Computed values

1. amorphous InGaZnO4 of low density (4.75 g/cm³), In atom (with a share of the trapped electrons; neighbours O at 2.09, 2.18, 2.26 and 2.38 Å; nearest metal In at 2.84 Å; 1.64 Å from the defect) at an O vacancy holding one H (charge -1; as H on metal; the missing O was bonded to 3 In; nearest metals In at 1.6 Å, In at 1.9 Å, In at 2.1 Å, Zn at 3.0 Å and Zn at 3.3 Å): HSE06 ΔSCF on r2SCAN geometries (remark: not checked against measurements; a learned potential made the glass; it may ionize in a larger cell; metals trap two of the electrons, and in HSE06 such forms are almost never as stable as charge +1; without the cell's charged background, about 0.2 eV higher per unit of positive charge) core-level In 3d binding-energy shift (relative to its element's mean in the defect-free film) -1.05 eV